1. wurtzite BeO (space group P63mc), Cd_Be: DFT-r2SCAN shortest Cd–O separation, defect charge +1 2.01 Å, cadmium displacement from the lattice site in the +1 charge state 0.09 Å, shortest Cd–O separation, defect charge -1 2.12 Å, cadmium displacement from the lattice site in the -1 charge state 0.06 Å, shortest Cd–O separation, defect charge -2 2.19 Å, cadmium displacement from the lattice site in the -2 charge state 0.12 Å
2. theta-Al2O3 (space group C2/m), F on O's site next to Ga on Al's site, charge 0, spin 1/2, on the Al site with 4 O at a mean 1.77 Å and the O site with 3 Al at a mean 1.83 Å, about Cs symmetry: r2SCAN on HSE06 geometries (remark: this charge is never the stable one) combined contribution of all aluminum atoms to the net spin magnetisation 0.06 electrons, combined contribution of all fluorine atoms to the net spin magnetisation 0.12 electrons, combined contribution of all gallium atoms to the net spin magnetisation 0.45 electrons, combined contribution of all oxygen atoms to the net spin magnetisation 0.37 electrons